DFT results

We ran PET-OMAD-S (machine-learned potential) on Sr<sub>2</sub>Cu<sub>2</sub>Ag (Immm, orthorhombic) and found that its E<sub>f</sub> is -0.07 eV/atom. When CaPdF<sub>6</sub> (Fm-3m, cubic) is calculated with r2SCAN+D3(BJ) (remark: without LO-TO splitting), the top zone-centre optical mode is 640 1/cm.